Within PET-MAD-S 1.6 (machine-learned potential), Ir3InAl2 [P4/mmm] is found to have a shear modulus (Hill average) of 94.98 GPa, a Young's modulus (Hill average) of 245.1 GPa, an elastic constant C11 of 332.8 GPa, an elastic constant C12 of 94.18 GPa, an elastic constant C13 of 159.6 GPa and an elastic constant C33 of 259.5 GPa. Within PET-OMat-S (machine-learned potential), Co8CN3 [C2/m] is found to have a shear modulus (Hill average) of 107.6 GPa, a Young's modulus (Hill average) of 283.0 GPa, a highest zone-centre vibration of the computed cell of 737.3 cm⁻¹, an energy of mixing from Co2N and Co2C in the Pnnm structure of -8.210 meV/atom, a Poisson's ratio (Hill average) of 0.315 and a longitudinal speed of sound in a polycrystal of 7.073 km/s. La4H3F9 [Cm] was studied in PET-MAD-S 1.6 (machine-learned potential), where its shear modulus (Hill average) equals 38.69 GPa, its Young's modulus (Hill average) equals 102.4 GPa, its highest zone-centre vibration of the computed cell equals 1134 cm⁻¹, its Poisson's ratio (Hill average) equals 0.323, its longitudinal speed of sound in a polycrystal equals 5.140 km/s and its transverse speed of sound in a polycrystal equals 2.627 km/s. Within MACE-MPA-0 (machine-learned potential), Ni4CuSn [C2/m] is found to have a shear modulus (Hill average) of 57.69 GPa, a Young's modulus (Hill average) of 153.6 GPa, a Poisson's ratio (Hill average) of 0.332, a longitudinal speed of sound in a polycrystal of 4.968 km/s, a transverse speed of sound in a polycrystal of 2.493 km/s and an elastic Debye temperature of 359.3 K. BaHBrCl [Pm] was studied in PBEsol, where its shear modulus (Hill average) equals 10.03 GPa, its Young's modulus (Hill average) equals 27.13 GPa, its highest zone-centre vibration of the computed cell equals 4115 cm⁻¹, its energy of mixing from BaHBr2 and BaHCl2 in the P2/m structure equals 12.05 meV/atom, its Poisson's ratio (Hill average) equals 0.352 and its longitudinal speed of sound in a polycrystal equals 3.283 km/s. Within PET-OMAD-S (machine-learned potential), HfTa5Ag2 [P-4m2] is found to have a shear modulus (Hill average) of 55.77 GPa, a Young's modulus (Hill average) of 150.7 GPa, a highest zone-centre vibration of the computed cell of 220.5 cm⁻¹, an energy of mixing from Ta3Ag and Hf3Ag in the Pm-3n structure of 12.57 meV/atom, a Poisson's ratio (Hill average) of 0.351 and a longitudinal speed of sound in a polycrystal of 3.993 km/s. Within MACE-MPA-0 (machine-learned potential), Sn3Bi6Sb2As [C2/m] is found to have a shear modulus (Hill average) of 17.53 GPa, a Young's modulus (Hill average) of 46.53 GPa, a highest zone-centre vibration of the computed cell of 108.5 cm⁻¹, a Poisson's ratio (Hill average) of 0.327, a longitudinal speed of sound in a polycrystal of 2.828 km/s and a transverse speed of sound in a polycrystal of 1.434 km/s. Ta2MoMnRu2 [I4mm] was studied in MACE-MPA-0 (machine-learned potential), where its shear modulus (Hill average) equals 64.97 GPa, its Young's modulus (Hill average) equals 177.7 GPa, its highest zone-centre vibration of the computed cell equals 267.6 cm⁻¹, its Poisson's ratio (Hill average) equals 0.367, its longitudinal speed of sound in a polycrystal equals 4.859 km/s and its transverse speed of sound in a polycrystal equals 2.225 km/s. Within PET-MAD-S 1.6 (machine-learned potential), TiSi6C7 [Imm2] is found to have a shear modulus (Hill average) of 141.3 GPa, a Young's modulus (Hill average) of 345.0 GPa and a Poisson's ratio (Hill average) of 0.221. Within PET-OMAD-S (machine-learned potential), Cs2CuBrCl6 [I4/mmm] is found to have a shear modulus (Hill average) of 6.55 GPa, a Young's modulus (Hill average) of 17.11 GPa, an elastic constant C11 of 27.56 GPa, an elastic constant C12 of 21.26 GPa, an elastic constant C13 of 1.06 GPa and an elastic constant C33 of 32.67 GPa. KAg3ZrSe4 [P-43m] was studied in PBEsol, where its shear modulus (Hill average) equals 3.40 GPa, its Young's modulus (Hill average) equals 9.89 GPa, its elastic constant C11 equals 54.10 GPa and its elastic constant C12 equals 25.55 GPa. Within PET-OMAD-S (machine-learned potential), LiSbS [P2_1/m] is found to have a shear modulus (Hill average) of 15.56 GPa, a Young's modulus (Hill average) of 39.20 GPa, a Poisson's ratio (Hill average) of 0.260, a longitudinal speed of sound in a polycrystal of 3.501 km/s, a transverse speed of sound in a polycrystal of 1.994 km/s and an elastic Debye temperature of 232.9 K. Within SevenNet-0 (machine-learned potential), La3YTe4O4 [C2] is found to have a shear modulus (Hill average) of 29.15 GPa, a Young's modulus (Hill average) of 78.29 GPa, a highest zone-centre vibration of the computed cell of 456.8 cm⁻¹, an energy of mixing from LaTeO and YTeO in the Cmce structure of 8.997 meV/atom, a Poisson's ratio (Hill average) of 0.343 and a longitudinal speed of sound in a polycrystal of 4.355 km/s. Within SevenNet-0 (machine-learned potential), Pt2Ag3 [I4/mmm] is found to have a shear modulus (Hill average) of 25.80 GPa, a Young's modulus (Hill average) of 72.85 GPa, an elastic constant C11 of 227.7 GPa, an elastic constant C12 of 80.38 GPa, an elastic constant C13 of 119.1 GPa and an elastic constant C33 of 154.9 GPa. Within PET-OMat-S+D3(BJ) (machine-learned potential), Cu4In4TeSe3S4 [P1] is found to have a shear modulus (Hill average) of 21.04 GPa, a Young's modulus (Hill average) of 56.58 GPa, a highest zone-centre vibration of the computed cell of 321.9 cm⁻¹, an energy of mixing from CuInSeS and CuInTeS in the P1 structure of 9.196 meV/atom, a Poisson's ratio (Hill average) of 0.345 and a longitudinal speed of sound in a polycrystal of 4.046 km/s. TiAl2Cu2 [R-3m] was studied in MACE-MPA-0 (machine-learned potential), where its shear modulus (Hill average) equals 23.45 GPa, its Young's modulus (Hill average) equals 65.51 GPa, its highest zone-centre vibration of the computed cell equals 274.0 cm⁻¹, its Poisson's ratio (Hill average) equals 0.397, its longitudinal speed of sound in a polycrystal equals 5.067 km/s and its transverse speed of sound in a polycrystal equals 2.098 km/s. Within SevenNet-l3i5 (machine-learned potential), Mg2MnPd3 [P-3m1] (remark: not the ground state) is found to have a shear modulus (Hill average) of 14.80 GPa, a Young's modulus (Hill average) of 42.43 GPa, an elastic constant C11 of 150.4 GPa, an elastic constant C12 of 90.18 GPa, an elastic constant C13 of 76.63 GPa and an elastic constant C33 of 166.6 GPa. Within PET-OMat-S (machine-learned potential), Mn3Ni2 [P4/mmm] is found to have a shear modulus (Hill average) of 47.45 GPa, a Young's modulus (Hill average) of 126.6 GPa, an elastic constant C11 of 149.4 GPa, an elastic constant C12 of 125.0 GPa, an elastic constant C13 of 111.0 GPa and an elastic constant C33 of 149.9 GPa. Within r²SCAN, Zn3Se2Te [F222] is found to have a shear modulus (Hill average) of 28.67 GPa, a Young's modulus (Hill average) of 74.16 GPa, an elastic constant C11 of 105.9 GPa, an elastic constant C12 of 26.60 GPa, an elastic constant C13 of 47.77 GPa and an elastic constant C33 of 82.84 GPa. Within PET-OMat-S (machine-learned potential), Mg3Y3PtPd2 [P-62m] is found to have a shear modulus (Hill average) of 22.90 GPa, a Young's modulus (Hill average) of 62.19 GPa, an elastic constant C11 of 98.17 GPa, an elastic constant C12 of 58.35 GPa, an elastic constant C13 of 62.82 GPa and an elastic constant C33 of 92.82 GPa. Ca3Y3AsP2S3 [Cm] was studied in PBEsol, where its shear modulus (Hill average) equals 47.93 GPa, its Young's modulus (Hill average) equals 116.9 GPa, its highest zone-centre vibration of the computed cell equals 287.1 cm⁻¹, its energy of mixing from CaYAsS and CaYPS in the R3m structure equals 1.067 meV/atom, its Poisson's ratio (Hill average) equals 0.219 and its longitudinal speed of sound in a polycrystal equals 5.948 km/s. MgCd4S5 [I-4] was studied in PBEsol, where its shear modulus (Hill average) equals 17.54 GPa, its Young's modulus (Hill average) equals 48.01 GPa, its elastic constant C11 equals 79.70 GPa and its elastic constant C12 equals 48.72 GPa. Within BLYP, Cs2PdH4 [P4_2/mnm] is found to have a shear modulus (Hill average) of 4.39 GPa, a Young's modulus (Hill average) of 11.55 GPa, an elastic constant C11 of 17.09 GPa, an elastic constant C12 of 9.73 GPa, an elastic constant C13 of 6.15 GPa and an elastic constant C33 of 16.59 GPa. Al2SnTe [I-42d] was studied in HSE06, where its shear modulus (Hill average) equals 26.43 GPa, its Young's modulus (Hill average) equals 66.71 GPa, its elastic constant C11 equals 70.59 GPa, its elastic constant C12 equals 36.08 GPa, its elastic constant C13 equals 33.55 GPa and its elastic constant C33 equals 72.84 GPa.